We ran r2SCAN+rVV10 on V_{Ca}^{0} in Ca2Ag3Ga4Al (#115) (30-atom cell, from the pure elements) and found that its formation enthalpy is 3.4 eV.

We ran SOGGA11-X on Cd_{Cu} in 2H-CuAlO2 (#194) (1 in 8) and found that its computed largest energy gap near the Fermi level is 1.873 eV, its net spin magnetization integrated over the cell is 1 μB and its largest local spin magnetic moment μ_spin is 0.210 μB.